PBEsol run on MgSe (R3m) finished: lowest zone-center optical phonon frequency (negative if imaginary) = 47.42 1/cm, κ_l,avg (300 K) = 14.23 W m-1 K-1, lattice thermal conductivity κ_⊥ (normal to c) at 300 K = 14.44 W m-1 K-1, κ_L along the c axis at 300 K = 13.80 W m-1 K-1, lattice thermal conductivity (κ_xx + κ_yy + κ_zz)/3 at 300 K with one isotope per element = 15.16 W m-1 K-1
LDA (VWN) run on tetragonal SrZn4Si3 (P4/mmm), on the lattice of CaZn4Si3 finished: density of states N(E) averaged over approximately E_F ± 0.2 eV = 0.211 states/eV per atom
PBEsol run on hcp Ru (P63/mmc), -2% uniaxial strain along [1-100] (remark: without LO-TO splitting) finished: maximum zone-center phonon frequency (no LO-TO splitting) = 263 1/cm
PBEsol run on cubic Pt3Al (Pm-3m), -2.25% uniaxial strain along [111], other dimensions held (remark: without LO-TO splitting) finished: maximum zone-center phonon frequency (no LO-TO splitting) = 247 1/cm
HSE06 run on orthorhombic In2Al2N3As (Pmm2) finished: lowest zone-center optical phonon frequency (negative if imaginary) = 70.65 1/cm
evGW0@r²SCAN run on monoclinic RbTlPdF3Br (Pm), +2% biaxial strain in the (001) plane, other dimensions held finished: theoretical E_g^dir = 4.751 eV
r²SCAN+D3(BJ) run on LuSeF (P-6m2) finished: E − E(P4/nmm) = 6.06 meV per atom
rVV10 run on tetragonal CuNi4AlP (P4/mmm) finished: ΔE_f = -0.42 eV per atom
HSE06 run on tetragonal Mo2RuIr5Al4 (I4/mmm) finished: average volume per atom = 13.6 Å³ per atom
SOGGA run on tetragonal SrLa2S2H4 (I4/mmm) finished: Debye temperature derived from elastic moduli = 396.5 K
r2SCAN run on ZnHgSn2O6 (R3) (remark: without LO-TO splitting) finished: maximum zone-center phonon frequency (no LO-TO splitting) = 701 1/cm
HSE06 run on cubic Ba2IrZnO6 (Fm-3m), at 12 GPa (remark: not the ground state) finished: lattice parameter a = 7.893 Å, theoretical density = 8.488 g cm⁻³, ⟨d_NN⟩ = 2.092 Å, d_min(Ir–first shell) = 1.899 Å, maximum first-shell Ir–neighbour separation r_max = 1.899 Å, volumetric strain = -7.038 %
LDA run on orthorhombic AgNi5 (Cmmm) finished: net magnetic moment μ = 0.43 Bohr magnetons per atom
BEEF-vdW run on tetragonal Mg3Cd3S4Se2 (P4mm) finished: theoretical band gap = 0.67 eV
vdW-DF2 run on HfS2 (R-3m) finished: lowest zone-center optical phonon frequency (negative if imaginary) = 119.0 1/cm
SevenNet-0 (machine-learned potential) run on beta-Li3Sb, +1.2% shear strain between [110] and [001] (remark: without LO-TO splitting) finished: maximum zone-center phonon frequency (no LO-TO splitting) = 298 1/cm